compound & symmetry & functional & result \\
\hline
IrSn$_{6}$Y$_{2}$ & #65 & DFT-r2SCAN & V/N 25 Å3/atom \\
Rb4Np3O10 & I4/mmm & r2SCAN+U & nearest-neighbour bond length d(Np–O) 1.91 Å; nearest-neighbour bond length d(Rb–O) 2.92 Å \\